First-principles data

When Li3PmHo2Te6 (C2/m) is calculated with r2SCAN+rVV10 (remark: 4f levels left out), the hull distance is 0.0 meV atom⁻¹, the crystal density is 6.11 g/cm3 and the formation energy with SOC is -1.507 eV atom⁻¹. When Ca7Ge2NbN9 (#11) is calculated with r2SCAN, the splitting of the top two valence bands is 0.02 eV.